Computed values

DFT (LDA) gives rutile TiO2 with 1 Hf for Ti in 16 formula units (stress-free, space group Fmmm, the ideal rutile cell's axes a ≤ b, single domain at 0 K and fixed strain) (remark: the same calculation in r2SCAN+rVV10 missed its lab check; functionals disagree over twofold along one direction; functionals disagree on whether it's polar; undoped rutile TiO2 comes out much too soft) an isotropic average of the static dielectric tensor of 352, a static εr (E ∥ a) of 266, a static permittivity εb of 266 and a total (ionic + electronic) dielectric constant in the c direction of 520.
DFT (LDA) gives HfO₂ in the tetragonal P42/nmc structure with Dy replacing 18.8% of the cations, charge-balanced by vacancies on 4.69% of the O sites (fully relaxed, single Hf₂₆Dy₆O₆₁ SQS) (remark: the same calculation in r2SCAN+rVV10 missed its lab check; the tetragonal cell is distorted, and is tetragonal only on average; nearer to cubic than to tetragonal) a mean static relative permittivity at constant strain of 30.5, a smallest eigenvalue of the static εr tensor at zero strain change of 25.0, a middle eigenvalue of the static dielectric tensor at fixed strain of 32.4 and a highest principal component of the static clamped-strain permittivity of 34.2.
DFT-HSE06 gives Gd–Ge co-doped polar o-phase ZrO₂ (Pca2_1) with Gd on 12.5% and Ge on 6.25% of cation sites, compensated by vacancies on 3.12% of O sites (fully relaxed, single Zr₂₆Gd₄Ge₂O₆₂ SQS) (remark: the polar phase is strongly distorted) a mean static relative permittivity at constant strain of 31.1, a static dielectric tensor component ε11 at fixed strain, with 1 along the long axis a of 21.7, an ε22(0), electronic plus ionic, at fixed strain of 28.3 and a static dielectric constant parallel to the polarization axis c at constant strain of 43.4.
DFT-PBEsol predicts that anatase TiO₂:Be (1 Be replacing Ti, 1 O vacancy, 12-formula-unit cell) (stress-free monoclinic cell (Cm), most stable ordering examined, axes of the anatase prototype with a ≤ b, constant-strain values for one domain at 0 K) (remark: the same calculation in r2SCAN+rVV10 missed its lab check) has an isotropic average of the static dielectric tensor of 37.8, a static εr (E ∥ a) of 49.3, a static permittivity εb of 39.5 and a total (ionic + electronic) dielectric constant in the c direction of 24.8.
DFT-PBEsol predicts that tetragonal (P42/nmc) ZrO2 with Se on 1.56% of the anion sites (fully relaxed Zr₃₂O₆₃Se supercell) (remark: the same calculation in r2SCAN+rVV10 missed its lab check; the tetragonal cell is distorted, and is tetragonal only on average; the cell is held, and may deform if free; linear only in small fields; functionals disagree widely) has a mean static relative permittivity at constant strain of 61.9, a smallest eigenvalue of the static εr tensor at zero strain change of 20.7, a middle eigenvalue of the static dielectric tensor at fixed strain of 65.3 and a highest principal component of the static clamped-strain permittivity of 99.6.
DFT (LDA) predicts that Al-doped polar orthorhombic ZrO₂ (Pca2₁) with Al on 6.25% of cation sites and charge-compensating vacancies on 1.56% of O sites ((001) layer biaxially strained by -1%, one Zr₃₀Al₂O₆₃ quasirandom cell, no configurational averaging) (remark: not checked against measurements) has a mean static relative permittivity at constant strain of 26.8, an out-of-plane static relative permittivity of the film, strain-clamped of 33.2, a tr(ε∞)/3 of 5.38, a static dielectric tensor component ε11 at fixed strain, with 1 along the long axis a of 20.8, an ε22(0), electronic plus ionic, at fixed strain of 26.3 and a static dielectric constant parallel to the polarization axis c at constant strain of 33.2.
DFT-HSE06 gives polar orthorhombic (Pca21) Hf0.5Zr0.5O2 with Ba on 6.25% of the cation sites and Ta on 12.5% of the cation sites (stress-free, one quasi-random Hf13Zr13Ta4Ba2O64 cell) a mean static relative permittivity at constant strain of 26.6, a static dielectric tensor component ε11 at fixed strain, with 1 along the long axis a of 22.7, an ε22(0), electronic plus ionic, at fixed strain of 29.4 and a static dielectric constant parallel to the polarization axis c at constant strain of 27.7.
DFT-r2SCAN predicts that HfO₂ in the tetragonal P42/nmc structure with Sc replacing 6.25% of the cations, charge-balanced by vacancies on 1.56% of the O sites (in-plane cell vectors of the polar phase's (111) plane scaled by -3% biaxial strain, own orientation of lowest energy, one special quasi-random Hf₃₀Sc₂O₆₃ cell) (remark: the same calculation in r2SCAN+rVV10 missed its lab check; the tetragonal cell is distorted, and is tetragonal only on average) has a mean static relative permittivity at constant strain of 20.7, a static relative permittivity perpendicular to the film plane, strain held fixed, 4-fold axis inclined about 55° to the normal of 17.4, a smallest eigenvalue of the static εr tensor at zero strain change of 15.9, a middle eigenvalue of the static dielectric tensor at fixed strain of 20.1 and a highest principal component of the static clamped-strain permittivity of 26.0.
DFT (LDA) gives La–Sc co-doped polar o-phase HfO₂ (Pca2_1) with La on 3.12% and Sc on 3.12% of cation sites, compensated by vacancies on 1.56% of O sites (fully relaxed, single Hf₃₀LaScO₆₃ SQS) a mean static relative permittivity at constant strain of 21.6, a static dielectric tensor component ε11 at fixed strain, with 1 along the long axis a of 19.6, an ε22(0), electronic plus ionic, at fixed strain of 23.0 and a static dielectric constant parallel to the polarization axis c at constant strain of 22.1.
DFT (LDA) gives monoclinic Hf₀.₅Zr₀.₅O₂, space group P21/c, doped with barium (9.38% of cation sites) and containing 4.69% compensating oxygen vacancies (fully relaxed, single Zr₁₅Hf₁₄Ba₃O₆₁ SQS) a mean static relative permittivity at constant strain of 19.6, a smallest eigenvalue of the static εr tensor at zero strain change of 16.5, a middle eigenvalue of the static dielectric tensor at fixed strain of 20.6 and a highest principal component of the static clamped-strain permittivity of 21.6.
DFT-HSE06 predicts that tetragonal P42/nmc ZrO₂ co-doped with Ta on 3.12% of cation sites and N on 1.56% of anion sites (fully relaxed, single Zr₃₁TaO₆₃N SQS) (remark: the same calculation in r2SCAN+rVV10 missed its lab check) has a mean static relative permittivity at constant strain of 55.5, a smallest eigenvalue of the static εr tensor at zero strain change of 18.8, a middle eigenvalue of the static dielectric tensor at fixed strain of 70.9 and a highest principal component of the static clamped-strain permittivity of 76.9.
DFT-PBEsol gives monoclinic (P21/c) ZrO2 with Mg on 3.12% of the cation sites and compensating vacancies on 1.56% of the O sites (clamped to the polar phase's (001) plane at +1% biaxial strain, in its own lowest orientation, one quasi-random Zr31MgO63 cell) (remark: not checked against measurements) a mean static relative permittivity at constant strain of 20.9, an out-of-plane static permittivity at fixed strain, long axis along the film normal and twofold axis in plane of 17.3, a tr(ε∞)/3 of 5.24, a smallest eigenvalue of the static εr tensor at zero strain change of 17.2, a middle eigenvalue of the static dielectric tensor at fixed strain of 22.6 and a highest principal component of the static clamped-strain permittivity of 23.0.
r2SCAN+rVV10 with PBEsol's Born charges and ε∞ gives perovskite SrTiO₃:Ba (3 Ba_Sr per 4 f.u.) (lowest arrangement found, (110) film at -2% biaxial strain, space group Pmm2, pseudocubic axes a ≤ b, single domain at 0 K and fixed strain) (remark: this method missed its lab check; for one orientation of the dopants; the cell is polar, so this may be a frozen ferroelectric's response; omits the quantum motion that keeps real SrTiO3 non-polar) an isotropic average of the static dielectric tensor of 91.6, a static out-of-plane permittivity of 47.0, a static εr (E ∥ a) of 54.6, a static permittivity εb of 54.6 and a total (ionic + electronic) dielectric constant in the c direction of 166.
DFT-PBEsol predicts that the rutile modification of TiO₂ ((110) film at +3% biaxial strain, space group Ima2, the ideal rutile cell's axes a ≤ b, single domain at 0 K and fixed strain) (remark: the same calculation in r2SCAN+rVV10 missed its lab check; the cell is polar, so this may be a frozen ferroelectric's response; undoped rutile TiO2 comes out much too soft) has an isotropic average of the static dielectric tensor of 208, a static out-of-plane permittivity of 109, a static εr (E ∥ a) of 125, a static permittivity εb of 125 and a total (ionic + electronic) dielectric constant in the c direction of 372.
DFT-PBEsol predicts that tetragonal (P42/nmc) HfO2 with Al on 6.25% of the cation sites and compensating vacancies on 1.56% of the O sites (clamped to the polar phase's (111) plane at -1% biaxial strain, in its own lowest orientation, one quasi-random Hf30Al2O63 cell) (remark: the same calculation in r2SCAN+rVV10 missed its lab check; the tetragonal cell is distorted, and is tetragonal only on average) has a mean static relative permittivity at constant strain of 27.9, a static relative permittivity perpendicular to the film plane, strain held fixed, 4-fold axis inclined about 55° to the normal of 29.4, a smallest eigenvalue of the static εr tensor at zero strain change of 20.6, a middle eigenvalue of the static dielectric tensor at fixed strain of 27.9 and a highest principal component of the static clamped-strain permittivity of 35.1.
DFT-PBEsol predicts that Pb-substituted Ruddlesden-Popper Sr₂TiO₄ (1 Pb on Sr sites per 4 f.u.) (stress-free, space group Cm, the ideal Ruddlesden-Popper cell's axes a ≤ b, single domain at 0 K and fixed strain) (remark: the same calculation in r2SCAN+rVV10 missed its lab check; the cell is polar, so this may be a frozen ferroelectric's response) has an isotropic average of the static dielectric tensor of 69.4, a static εr (E ∥ a) of 103, a static permittivity εb of 82.0 and a total (ionic + electronic) dielectric constant in the c direction of 23.6.
DFT-r2SCAN predicts that polar orthorhombic (Pca21) Hf₀.₅Zr₀.₅O₂ ((011) layer biaxially strained by +3%, one Hf₁₆Zr₁₆O₆₄ quasirandom cell, no configurational averaging) (remark: not checked against measurements) has a mean static relative permittivity at constant strain of 28.6, an out-of-plane static relative permittivity of the film, strain-clamped of 28.5, a tr(ε∞)/3 of 4.83, a static dielectric tensor component ε11 at fixed strain, with 1 along the long axis a of 21.9, an ε22(0), electronic plus ionic, at fixed strain of 31.3 and a static dielectric constant parallel to the polarization axis c at constant strain of 32.7.
DFT-HSE06 gives polar orthorhombic (Pca21) HfO₂ with Sc on 3.12% of the cation sites and Nb on 3.12% of the cation sites (fully relaxed, single Hf₃₀ScNbO₆₄ SQS) a mean static relative permittivity at constant strain of 21.4, a static dielectric tensor component ε11 at fixed strain, with 1 along the long axis a of 18.9, an ε22(0), electronic plus ionic, at fixed strain of 23.2 and a static dielectric constant parallel to the polarization axis c at constant strain of 22.2.
DFT (LDA) gives the P42/nmc tetragonal modification of ZrO₂ (+2% biaxial strain relative to the polar phase's (111) plane, lowest-energy orientation for this phase) (remark: the same calculation in r2SCAN+rVV10 missed its lab check; functionals disagree widely) a mean static relative permittivity at constant strain of 49.8, a static relative permittivity perpendicular to the film plane, strain held fixed, 4-fold axis inclined about 55° to the normal of 31.1, a smallest eigenvalue of the static εr tensor at zero strain change of 19.0, a middle eigenvalue of the static dielectric tensor at fixed strain of 41.4 and a highest principal component of the static clamped-strain permittivity of 88.9.
DFT-r2SCAN predicts that the P21/c monoclinic phase of HfO₂ with Ce dopants occupying 9.38% of cation sites (fully relaxed, single Hf₂₉Ce₃O₆₄ SQS) has a mean static relative permittivity at constant strain of 19.1, a smallest eigenvalue of the static εr tensor at zero strain change of 16.2, a middle eigenvalue of the static dielectric tensor at fixed strain of 19.6 and a highest principal component of the static clamped-strain permittivity of 21.6.
DFT (LDA) predicts that monoclinic (P21/c) HfO₂ with Si on 6.25% of the cation sites, the dopants successively filling adjacent cation planes perpendicular to the polar phase's b axis (fully relaxed Hf₃₀Si₂O₆₄ supercell) has a mean static relative permittivity at constant strain of 17.0, a smallest eigenvalue of the static εr tensor at zero strain change of 14.3, a middle eigenvalue of the static dielectric tensor at fixed strain of 17.3 and a highest principal component of the static clamped-strain permittivity of 19.5.
DFT (LDA) predicts that rutile-structured TiO₂ with 2 aluminum substituted for titanium and 1 missing oxygen atom per 8 formula units (lowest arrangement found, (101) film strained 50% of the way to the lattice of IrO2, space group P1, the ideal rutile cell's axes, single domain at 0 K and fixed strain) (remark: the same calculation in r2SCAN+rVV10 missed its lab check; undoped rutile TiO2 comes out much too soft) has an isotropic average of the static dielectric tensor of 43.8, a static out-of-plane permittivity of 59.4, a static εr (E ∥ a) of 32.1, a static permittivity εb of 31.1 and a total (ionic + electronic) dielectric constant in the c direction of 68.2.
DFT (LDA) predicts that monoclinic ZrO₂, space group P21/c, doped with zinc (3.12% of cation sites) and containing 1.56% compensating oxygen vacancies (in-plane cell vectors of the polar phase's (001) plane scaled by 0% biaxial strain, own orientation of lowest energy, one special quasi-random Zr₃₁ZnO₆₃ cell) (remark: not checked against measurements) has a mean static relative permittivity at constant strain of 19.3, an out-of-plane static permittivity at fixed strain, long axis along the film normal and twofold axis in plane of 16.2, a tr(ε∞)/3 of 5.27, a smallest eigenvalue of the static εr tensor at zero strain change of 16.0, a middle eigenvalue of the static dielectric tensor at fixed strain of 20.5 and a highest principal component of the static clamped-strain permittivity of 21.4.
DFT-r2SCAN gives Hf₀.₅Zr₀.₅O₂ in the tetragonal P42/nmc structure with Ca replacing 3.12% of the cations, charge-balanced by vacancies on 1.56% of the O sites (in-plane cell vectors of the polar phase's (111) plane scaled by +1% biaxial strain, own orientation of lowest energy, one special quasi-random Zr₁₆Hf₁₅CaO₆₃ cell) (remark: the same calculation in r2SCAN+rVV10 missed its lab check; the tetragonal cell is distorted, and is tetragonal only on average) a mean static relative permittivity at constant strain of 57.6, a static relative permittivity perpendicular to the film plane, strain held fixed, 4-fold axis inclined about 55° to the normal of 41.6, a smallest eigenvalue of the static εr tensor at zero strain change of 20.2, a middle eigenvalue of the static dielectric tensor at fixed strain of 51.5 and a highest principal component of the static clamped-strain permittivity of 101.0.
DFT-r2SCAN gives Hf₀.₅Zr₀.₅O₂ with the monoclinic P21/c structure and dual cation substitution by Ca (6.25%) and Nb (12.5%) (fully relaxed, single Hf₁₃Zr₁₃Nb₄Ca₂O₆₄ SQS) a mean static relative permittivity at constant strain of 20.3, a smallest eigenvalue of the static εr tensor at zero strain change of 16.4, a middle eigenvalue of the static dielectric tensor at fixed strain of 21.2 and a highest principal component of the static clamped-strain permittivity of 23.2.
DFT (LDA) gives Gd-doped polar orthorhombic Hf₀.₅Zr₀.₅O₂ (Pca2₁) with Gd on 6.25% of cation sites and charge-compensating vacancies on 1.56% of O sites ((111) layer biaxially strained by +2%, one Hf₁₅Zr₁₅Gd₂O₆₃ quasirandom cell, no configurational averaging) (remark: not checked against measurements) a mean static relative permittivity at constant strain of 26.2, an out-of-plane static relative permittivity of the film, strain-clamped of 25.3, a tr(ε∞)/3 of 5.25, a static dielectric tensor component ε11 at fixed strain, with 1 along the long axis a of 21.6, an ε22(0), electronic plus ionic, at fixed strain of 27.5 and a static dielectric constant parallel to the polarization axis c at constant strain of 29.4.
r2SCAN+rVV10 with PBEsol's Born charges and ε∞ predicts that Ga/Nb-substituted CaTiO₃ in the perovskite structure (1 Ti-site Ga and 1 Ti-site Nb per 8 f.u.) (most stable configuration found, fully relaxed, P1 symmetry, pseudocubic a ≤ b ≤ c, clamped single-domain values at 0 K) (remark: this method missed its lab check; functionals disagree on how polar it is; the cell is polar, so this may be a frozen ferroelectric's response; r2SCAN+rVV10 overestimates undoped CaTiO3's permittivity) has an isotropic average of the static dielectric tensor of 194, a static εr (E ∥ a) of 126, a static permittivity εb of 352 and a total (ionic + electronic) dielectric constant in the c direction of 104.
DFT-PBEsol gives monoclinic (P21/c) HfO2 with Ba on 3.12% of the cation sites and compensating vacancies on 1.56% of the O sites (clamped to the polar phase's (001) plane at +3% biaxial strain, in its own lowest orientation, one quasi-random Hf31BaO63 cell) (remark: not checked against measurements) a mean static relative permittivity at constant strain of 19.1, a clamped static ε⊥ with the long axis and the twofold axis in-plane of 20.7, a tr(ε∞)/3 of 4.91, a smallest eigenvalue of the static εr tensor at zero strain change of 16.4, a middle eigenvalue of the static dielectric tensor at fixed strain of 20.0 and a highest principal component of the static clamped-strain permittivity of 20.8.
DFT-r2SCAN gives Lu-doped polar orthorhombic Hf₀.₅Zr₀.₅O₂ (Pca2₁) with Lu on 12.5% of cation sites and charge-compensating vacancies on 3.12% of O sites (fully relaxed, single Hf₁₄Zr₁₄Lu₄O₆₂ SQS) a mean static relative permittivity at constant strain of 24.7, a static dielectric tensor component ε11 at fixed strain, with 1 along the long axis a of 20.5, an ε22(0), electronic plus ionic, at fixed strain of 24.6 and a static dielectric constant parallel to the polarization axis c at constant strain of 28.8.
DFT (LDA) predicts that tetragonal (P42/nmc) Hf0.5Zr0.5O2 with Si on 3.12% of the cation sites and uncompensated vacancies on 3.12% of the O sites (stress-free, one quasi-random Zr16Hf15SiO62 cell) (remark: the same calculation in r2SCAN+rVV10 missed its lab check) has a mean static relative permittivity at constant strain of 38.1, a smallest eigenvalue of the static εr tensor at zero strain change of 23.6, a middle eigenvalue of the static dielectric tensor at fixed strain of 44.6 and a highest principal component of the static clamped-strain permittivity of 46.2.
DFT (LDA) gives monoclinic ZrO₂, space group P21/c, doped with gadolinium (6.25% of cation sites) and containing 1.56% compensating oxygen vacancies (in-plane cell vectors of the polar phase's (111) plane scaled by +1% biaxial strain, own orientation of lowest energy, one special quasi-random Zr₃₀Gd₂O₆₃ cell) (remark: not checked against measurements) a mean static relative permittivity at constant strain of 20.6, a clamped out-of-plane static dielectric constant, long axis tilted ~55° and 2-fold axis ~55° from the film normal, the normal lying within the obtuse angle of 21.3, a tr(ε∞)/3 of 5.41, a smallest eigenvalue of the static εr tensor at zero strain change of 18.6, a middle eigenvalue of the static dielectric tensor at fixed strain of 21.0 and a highest principal component of the static clamped-strain permittivity of 22.2.
DFT (LDA) predicts that P42/nmc tetragonal HfO₂ containing 6.25% lanthanum and 6.25% niobium on the metal sites (in-plane cell vectors of the polar phase's (001) plane scaled by -2% biaxial strain, own orientation of lowest energy, one special quasi-random Hf₂₈La₂Nb₂O₆₄ cell) (remark: the same calculation in r2SCAN+rVV10 missed its lab check; the tetragonal cell is distorted, and is tetragonal only on average) has a mean static relative permittivity at constant strain of 32.9, a static dielectric constant ε33 along the film normal (fixed strain, 4-fold axis along the normal) of 20.0, a smallest eigenvalue of the static εr tensor at zero strain change of 20.0, a middle eigenvalue of the static dielectric tensor at fixed strain of 37.5 and a highest principal component of the static clamped-strain permittivity of 41.3.